First-principles data

At the PBEsol level, tetragonal PbTiO3 [P4mm, tetragonal] (+2% biaxial strain in the (001) plane, other dimensions held) shows an energy relative to the unstrained cell of 9.670 meV/atom and a mean in-plane stress, positive in tension of 6.250 GPa. At the PET-MAD-S 1.6 (machine-learned potential) level, Cs4SeS4 [P-43m] shows a volume of 38 Å³/atom.